{"compound": "adsorbate-free α-Al2O3(0001)", "system": "etch step (*Cl)2(*O)3AlCl → the surface without it + AlCl3(g) (AlCl3 leaving; once the site has reacted with 3 HCl), 1.37 nm² surface cell", "method": "r2SCAN+rVV10", "remark": "the saddle covers only part of the step", "Al–O separation at the saddle point (shortest of 3 bonds broken in the reaction) [angstrom]": 1.77, "length of the longest of 3 scissile Al-O bonds in the transition-state geometry [angstrom]": 3.14, "r‡(Cl-Al), shorter of two cleaved bonds [angstrom]": 3.26, "Cl–Al distance at the saddle point, longer of two bonds broken by the reaction [angstrom]": 4.03, "lower bound on the magnitude of the transition-state imaginary frequency [1/cm]": 73}
{"compound": "OH-terminated α-cristobalite SiO2(101), 4.9 single SiOH/nm²", "system": "reaction O-SiMe3* + AlMe2(OiPr) → O-AlMe(OiPr)* + SiMe4 (inhibitor's displacement; following O-H* + SiMe3(NMe2) → O-SiMe3* + HNMe2; the grafted Si is bonded to one O of the surface), 1.63 nm² surface cell", "method": "r2SCAN+rVV10", "d(Al–O) at the TS (bond formed) [angstrom]": 1.80, "d(Si–C) at the TS (bond formed) [angstrom]": 2.56, "transition-state interatomic distance of the Si–O bond broken in the reaction [angstrom]": 2.26, "transition-state interatomic distance of the Al–C bond broken in the reaction [angstrom]": 2.02, "lower bound on the TS imaginary frequency [1/cm]": 195}